formula  symmetry  method  nearest neighbours (Co–Co) [Å]  nearest neighbours (Ti–Co) [Å]  nearest neighbours (Y–Co) [Å]
Y4TiCo5 intermetallic  P4/mmm, #123  r2SCAN meta-GGA  2.66  2.68  2.87